Computed values

formula  case  functional  remark  result
a-InGaZnO (In:Ga:Zn = 3:2:1)  O atom (bonded to 1 In, 1 Ga and 2 Zn at 1.90 to 2.24 Å), defect-free quenched configuration #4  LAK on r2SCAN geometries  such values missed their lab check; a learned potential made the glass  ¹⁷O C_Q 2.42 MHz
a-InGaO (In:Ga = 1:5)  O atom (bonded to 3 Ga; 3.56 Å from the defect) at interstitial H (charge -1; as H on metal; nearest metals Ga at 1.7 Å, Ga at 1.8 Å, Ga at 2.7 Å, Ga at 3.2 Å and Ga at 3.2 Å)  LAK on r2SCAN geometries  such values missed their lab check; a learned potential made the glass; usually not the lowest form at this charge  ¹⁷O C_Q 5.32 MHz
a-InGaZnO₄ (low density, 5.53 g/cc)  O atom (neighbours Ga at 1.86 Å (which has 5 O), Zn at 2.08 Å (5 O), In at 2.25 Å (5 O); 3.36 Å from the defect) at an O vacancy with one H 3.2 Å away (charge -1; as H on metal; the missing O was bonded to 3 In and 1 Ga; the metals nearest to the vacant site are Zn at 1.4 Å, In at 1.8 Å, In at 2.3 Å, Ga at 3.0 Å and Ga at 3.5 Å)  LAK on r2SCAN geometries  such values missed their lab check; a learned potential made the glass; metals trap two of the electrons, and in HSE06 such forms are almost never as stable as charge +1; includes a lasting rearrangement of the glass  ¹⁷O C_Q 4.88 MHz; EFG asymmetry parameter η 0.80
a-InGaZnO (In:Ga:Zn = 2:3:1)  O atom (bonded to 1 In and 2 Ga; 2.38 Å from the defect) at an O vacancy (charge 0; the missing O was bonded to 2 In, 1 Ga and 1 Zn; nearest metals Zn at 1.4 Å, In at 1.8 Å, In at 2.3 Å, Ga at 2.7 Å and Ga at 3.8 Å)  DFT (r2SCAN)  such values missed their lab check; a learned potential made the glass  ¹⁷O C_Q 5.68 MHz; EFG asymmetry parameter η 0.58
a-GaZnO (Ga:Zn = 1:5)  O atom (bonded to 3 Zn at 1.87 to 1.90 Å), defect-free quenched configuration #3  LAK on r2SCAN geometries  such values missed their lab check; a learned potential made the glass  ¹⁷O C_Q 2.43 MHz
a-InGaZnO (In:Ga:Zn = 2:1:3)  O atom (bonded to 4 Zn; 3.68 Å from the defect) at an O vacancy holding two H (charge +2; as one H on metal and a hydroxyl; the missing O was bonded to 4 In; nearest metals In at 2.2 Å, In at 2.2 Å, In at 2.5 Å, Zn at 3.0 Å and In at 3.1 Å)  HSE06 on r2SCAN geometries  such values missed their lab check; a learned potential made the glass; includes a lasting rearrangement of the glass  ¹⁷O C_Q 2.90 MHz
a-InGaZnO (In:Ga:Zn = 4:1:1)  O atom (bonded to 3 In and 1 Zn; 3.84 Å from the defect) at an O vacancy holding one H (charge +1; as H on metal; the missing O was bonded to 3 In; nearest metals In at 2.1 Å, In at 2.2 Å, In at 2.9 Å, In at 3.7 Å and In at 3.7 Å)  HSE06 on r2SCAN geometries  such values missed their lab check; a learned potential made the glass  ¹⁷O C_Q -1.48 MHz
amorphous In-Zn oxide (In:Zn = 1:1)  O atom (bonded to 1 In and 2 Zn; 3.85 Å from the defect) at an O vacancy with one H 3.6 Å away (charge -1; as H on metal; the missing O was bonded to 1 In and 3 Zn; the metals nearest to the vacant site are In at 2.0 Å, Zn at 2.1 Å, In at 2.4 Å, In at 2.6 Å and Zn at 3.1 Å)  DFT (r2SCAN)  such values missed their lab check; a learned potential made the glass; it may ionize in a larger cell; metals trap two of the electrons, and in HSE06 such forms are almost never as stable as charge +1  ¹⁷O C_Q 2.18 MHz; EFG asymmetry parameter η 0.62
amorphous Ga2O3  O atom (bonded to 3 Ga; 3.25 Å from the defect) at interstitial H (charge +1; as a hydroxyl; nearest metals Ga at 2.4 Å, Ga at 2.5 Å, Ga at 2.8 Å, Ga at 3.0 Å and Ga at 3.1 Å)  HSE06 on r2SCAN geometries  such values missed their lab check; a learned potential made the glass; includes a lasting rearrangement of the glass  ¹⁷O C_Q 5.81 MHz
a-InGaO (In:Ga = 1:2)  O atom (bonded to 2 In and 2 Ga; 3.56 Å from the defect) at an O vacancy (charge +2; the missing O was bonded to 1 In and 2 Ga; nearest metals Ga at 2.1 Å, In at 2.1 Å, Ga at 2.2 Å, Ga at 2.6 Å and Ga at 3.4 Å)  LAK on r2SCAN geometries  such values missed their lab check; a learned potential made the glass  ¹⁷O C_Q 3.17 MHz
a-GaZnO (Ga:Zn = 1:1)  O atom (bonded to 1 Ga and 2 Zn; 2.72 Å from the defect) at an O vacancy holding one H (charge -1; as H on metal; the missing O was bonded to 2 Ga and 1 Zn; nearest metals Ga at 1.8 Å, Ga at 1.8 Å, Zn at 2.4 Å, Zn at 3.0 Å and Zn at 3.3 Å)  HSE06 on r2SCAN geometries  such values missed their lab check; a learned potential made the glass; metals trap two of the electrons  ¹⁷O C_Q 5.49 MHz
a-InGaZnO (In:Ga:Zn = 1:1:2)  O atom (bonded to 2 In, 1 Ga and 1 Zn; 2.96 Å from the defect) at an O vacancy holding two H (charge 0; as two H on metals; the missing O was bonded to 1 In, 1 Ga and 2 Zn; nearest metals In at 2.1 Å, Zn at 2.1 Å, Zn at 2.1 Å, Ga at 2.5 Å and Zn at 3.4 Å)  DFT (r2SCAN)  such values missed their lab check; a learned potential made the glass; the sign means little, as η is near 1  ¹⁷O C_Q -2.32 MHz; EFG asymmetry parameter η 0.99
amorphous In-Zn oxide (In:Zn = 5:1)  O atom (bonded to 4 In at 2.07 to 2.23 Å), defect-free, quenched sample 3  r2SCAN with semicore states  such values missed their lab check; a learned potential made the glass; the sign means little, as η is near 1  ¹⁷O C_Q -1.46 MHz
In₂O₃ in the amorphous phase  O atom (neighbours In at 2.16 Å (which has 6 O), In at 2.19 Å (6 O), In at 2.19 Å (4 O), In at 2.35 Å (6 O); 2.59 Å from the defect) at interstitial H (charge -1; as H on metal; nearest metals In at 1.9 Å, In at 2.7 Å, In at 2.9 Å, In at 3.1 Å and In at 3.2 Å)  HSE06 on r2SCAN geometries  such values missed their lab check; a learned potential made the glass; usually not the lowest form at this charge; the sign means little, as η is near 1  ¹⁷O C_Q -0.98 MHz; EFG asymmetry parameter η 1
a-GaZnO (Ga:Zn = 2:1)  O atom (bonded to 2 Ga and 1 Zn; 1.56 Å from the defect) at interstitial H (charge -1; as a hydroxyl; nearest metals Ga at 2.3 Å, Zn at 2.4 Å, Ga at 2.5 Å, Ga at 2.5 Å and Zn at 2.7 Å)  HSE06 on r2SCAN geometries  such values missed their lab check; a learned potential made the glass; metals trap two of the electrons; includes a lasting rearrangement of the glass; the sign means little, as η is near 1  ¹⁷O C_Q -3.83 MHz
a-InZnO (In:Zn = 2:1)  O atom (bonded to 2 In and 2 Zn; 3.35 Å from the defect) at interstitial H (charge -1; as H on metal; nearest metals Zn at 1.7 Å, In at 2.1 Å, In at 3.0 Å, Zn at 3.3 Å and In at 3.9 Å)  HSE06 on r2SCAN geometries  such values missed their lab check; a learned potential made the glass; usually not the lowest form at this charge  ¹⁷O C_Q 2.82 MHz
a-InGaO (In:Ga = 2:1)  O atom (bonded to 3 In; 2.97 Å from the defect) at an O vacancy (charge 0; the missing O was bonded to 2 In and 1 Ga; nearest metals Ga at 1.7 Å, In at 1.9 Å, In at 2.4 Å, In at 3.0 Å and Ga at 3.1 Å)  LAK on r2SCAN geometries  such values missed their lab check; a learned potential made the glass  ¹⁷O C_Q 5.70 MHz
a-GaZnO (Ga:Zn = 5:1)  O atom (bonded to 2 Ga and 2 Zn; 3.20 Å from the defect) at interstitial H (charge +1; as a hydroxyl; nearest metals Ga at 2.3 Å, Zn at 2.4 Å, Zn at 2.8 Å, Ga at 3.0 Å and Ga at 3.3 Å)  LAK on r2SCAN geometries  such values missed their lab check; a learned potential made the glass  ¹⁷O C_Q -2.81 MHz
a-InGaZnO (In:Ga:Zn = 1:4:1)  O atom (bonded to 1 In, 1 Ga and 2 Zn; 2.88 Å from the defect) at an O vacancy holding one H (charge -1; as H on metal; the missing O was bonded to 1 In, 1 Ga and 1 Zn; nearest metals Zn at 2.2 Å, Ga at 2.2 Å, In at 2.5 Å, Ga at 2.8 Å and Zn at 3.1 Å)  HSE06 on r2SCAN geometries  such values missed their lab check; a learned potential made the glass; it may ionize in a larger cell; metals trap two of the electrons, and in HSE06 such forms are almost never as stable as charge +1  ¹⁷O C_Q 2.18 MHz
a-InGaZnO (In:Ga:Zn = 5:1:3)  O atom (bonded to 4 In; to 4 In and 1 Zn without the defect; 3.47 Å from the defect) at an O vacancy holding two H (charge 0; as two H on metals; the missing O was bonded to 2 In and 2 Zn; nearest metals In at 2.1 Å, Zn at 2.3 Å, In at 2.4 Å, Zn at 2.6 Å and Zn at 3.7 Å)  LAK on r2SCAN geometries  such values missed their lab check; a learned potential made the glass  ¹⁷O C_Q 2.17 MHz
amorphous In-Ga-Zn oxide (In:Ga:Zn = 10:1:1)  O atom (bonded to 3 In and 1 Zn; 3.96 Å from the defect) at an O vacancy with one H 2.1 Å away (charge -1; as H on metal; the missing O was bonded to 3 In and 1 Zn; the metals nearest to the vacant site are In at 1.6 Å, In at 1.8 Å, Zn at 2.4 Å, In at 2.8 Å and In at 3.5 Å)  DFT (r2SCAN)  such values missed their lab check; a learned potential made the glass; it may ionize in a larger cell; metals trap two of the electrons, and in HSE06 such forms are almost never as stable as charge +1; the sign means little, as η is near 1  ¹⁷O C_Q -1.53 MHz; EFG asymmetry parameter η 0.93
a-InGaZnO (In:Ga:Zn = 3:1:1)  O atom (bonded to 1 Ga and 2 Zn at 1.81 to 1.94 Å), defect-free quenched configuration #5  r2SCAN with semicore states  such values missed their lab check; a learned potential made the glass  ¹⁷O C_Q 4.78 MHz
a-InGaZnO (In:Ga:Zn = 1:3:2)  O atom (bonded to 2 Ga and 1 Zn; 3.50 Å from the defect) at interstitial H (charge +1; as a hydroxyl; nearest metals Ga at 2.4 Å, Zn at 2.6 Å, In at 3.0 Å, Ga at 3.1 Å and Zn at 3.3 Å)  DFT (r2SCAN)  such values missed their lab check; a learned potential made the glass  ¹⁷O C_Q 5.24 MHz; EFG asymmetry parameter η 0.09
a-InGaO (In:Ga = 1:1)  O atom (bonded to 2 In and 1 Ga; 3.80 Å from the defect) at an O vacancy (charge 0; the missing O was bonded to 2 In and 2 Ga; nearest metals In at 2.0 Å, Ga at 2.0 Å, Ga at 2.4 Å, In at 2.9 Å and In at 3.4 Å)  DFT (r2SCAN)  such values missed their lab check; a learned potential made the glass  ¹⁷O C_Q 5.63 MHz; EFG asymmetry parameter η 0.23